compound	symmetry	functional	main component V_zz of the EFG tensor at Pt [×10²¹ V/m²]	EFG asymmetry (Pt)
MgPtAu	Cmcm, #63	r2SCAN	15.1	0.13